| Compound | Space group | System | Theory | Remark | Result |
|---|---|---|---|---|---|
| copper | Fm-3m | free-standing (100) nanofilm (thickness 1.07 nm), thickness: 6 atomic layers, adsorbate: H (ordered, top side only), coverage: 7.8 atoms/nm² | PBEsol on rescaled r2SCAN geometries | - | Fermi-level DOS normalized per conductor atom 0.299 states/(eV atom) |
| Mo5Si3 (amorphous) | - | amorphized by a melt-quench cycle | r2SCAN on PBEsol geometries | a learned potential made the glass | DOS at E_F 0.60 states/(eV atom); energy above the I4/mcm crystal 0.325 eV/atom |
| gold | Fm-3m | free-standing (111) nanofilm (thickness 0.71 nm), 3 monolayers | r2SCAN | - | DOS at E_F 0.305 states/(eV atom) |
| titanium disilicide | Fddd | N atoms dispersed at random in the lattice interstices, 2.9 defects per 100 lattice sites | PBEsol | - | DOS at E_F 0.34 states/(eV atom) |
| Ta | Im-3m | free-standing 0.23 nm thick (110) film, 1 atomic layer | PBEsol + non-self-consistent spin-orbit coupling on rescaled r2SCAN geometries | - | DOS at E_F 1.67 states/(eV atom) |
| titanium mononitride | Fm-3m | free-standing (111) nanofilm (thickness 1.1 nm), atomic layers: 9, termination: Ti on both faces | r2SCAN | magnetic here, unlike the bulk, perhaps spuriously | DOS at E_F 0.459 states/(eV atom) |
| cobalt disilicide | Fm-3m | free-standing (111) nanofilm (thickness 0.82 nm), atomic layers: 8, termination: Si on both faces, as-cut spacing to next Si layer: 1.53 Å | PBEsol on rescaled r2SCAN geometries | - | DOS at E_F 0.315 states/(eV atom) |
| iridium | Fm-3m | free-standing (110) nanofilm (thickness 0.68 nm), thickness: 5 atomic layers, adsorbate: Cl (ordered, top side only), coverage: 9.5 atoms/nm² | RPBE on rescaled r2SCAN geometries | functionals differ widely on its moments | Fermi-level DOS normalized per conductor atom 1.64 states/(eV atom) |